Simulation summary

Formula; Space group; Theory; Remark; Elastic Debye temperature [K]; measured
GeSi3; P-4m2; PBEsol; -; 520.8; -
In2GaSb2As; Imm2; r2SCAN; -; 235.6; -
Al3P2As; Imm2; PET-OMat-S+D3(BJ) (machine-learned potential); -; 469.9; -
Al4PAs3; Pmm2; PET-OMat-S (machine-learned potential); -; 411.1; -
AgCuAl; P3m1; PBEsol; -; 313.2; -
B2 NiAl; Pm-3m; PBE; -; 506.8; -
In3GaSb4; Amm2; PBEsol; doubtful; 197.1; -
ZnSiO3; Pnma; MACE-MPA-0 (machine-learned potential); -; 782.1; -
InGaAlAs3; Pmm2; PET-OMat-S (machine-learned potential); -; 294.2; -
tellurium; C2/m; PBE+D3(BJ); -; 132.6; Te (trigonal, P3121): Debye temperature 153 K
In8N7As; Fmm2; PET-OMat-S (machine-learned potential); -; 344.2; -
InBPAs; R3m; PBE+D3(BJ); -; 374.9; -
In2NAs; P-4m2; PBEsol; -; 247.9; -
LuSc2F9; Cmmm; PBEsol; -; 432.3; -
ScGa2AlSe6; R3; LDA; -; 270.2; -
In2GaP3; P3m1; PBE; -; 322.1; -
SnGe9; R3m; SevenNet-0 (machine-learned potential); -; 161.5; -
GaAlN2; P3m1; PBEsol; -; 725.6; -
Al6AsSb5; Cm; MACE-MPA-0 (machine-learned potential); -; 272.9; -
TaNbO4; Pmmm; PBEsol; -; 526.9; -
Sb; Im-3m; PBE+D3(BJ); -; 214.7; Sb (rhombohedral, R-3m): Debye temperature 211 K (0 K)
Ca3AsSb; Pmm2; LAK; -; 241.0; -
ScInN2; P4/nmm; PBE; -; 601.4; -
Ge3Sn; P-4m2; vdW-DF; -; 265.1; -